Simulation summary

r2SCAN+rVV10 run on H-covered GaN(000-1) surface, neutral Ge atom on Ga's site, H on 3 of every 4 surface atoms, 1.05 nm² slab cell (remark: its electronic state is in doubt; the polar slab has an unscreened field) finished: Bader charge of Ge in the second atomic layer = 2.06 e